{"formula": "WMo3Te2Se2S4", "sg": "P3m1", "xc": "r2SCAN+rVV10", "electronic density of states at the Fermi level N(EF) [per eV per atom]": 0.058}